First-principles data

When Ge_Sb in CuEuSb (space group P6_3/mmc) (1 in every 8 substituted) is calculated with r2SCAN meta-GGA, the spin polarisation near the Fermi level is 97.13 %, the net spin moment of the cell is 55.19 μB and the largest spin moment on one atom is 6.887 μB.
We ran r2SCAN meta-GGA on Ni_Cr (site 2 of 3) in Cr2Se3 (space group P-31c) (1 in every 16 substituted) (remark: doubtful: the average over energy may be far from the value at the Fermi level itself, and can even change the other way) and found that its spin polarisation near the Fermi level is 80.34 %.
When PbCuK2N6O12 (space group Fmmm) is calculated with DFT (PBEsol), the spin polarisation near the Fermi level is -41.37 % and the largest spin moment on one atom is 0.446 μB.
When the (100) surface of Co5Cu2 (space group Immm) (6.2 Å film) is calculated with DFT (PBEsol) (remark: doubtful), the spin polarisation near the Fermi level is -73.46 %.
When Co2RhPd12 (space group C2/m) is calculated with r2SCAN+rVV10, the spin polarisation near the Fermi level is -39.02 % and the largest spin moment on one atom is 2.298 μB.
When CoLaBC(001) surface (space group P4/nmm) (slab thickness = 7.7 Å) is calculated with DFT (PBEsol) (remark: doubtful), the spin polarisation near the Fermi level is -22.52 %.
When a (110) film of Co2AlSi (about 8 Å thick (on the ordered crystal's own axes), with In for the outermost Al) is calculated with GAM (remark: doubtful), the spin polarisation near the Fermi level is -30.86 %.
We ran r2SCAN meta-GGA on the (110) surface of MnAuCuAl (space group F-43m) (6.5 Å film) (remark: doubtful) and found that its spin polarisation near the Fermi level is -18.49 %.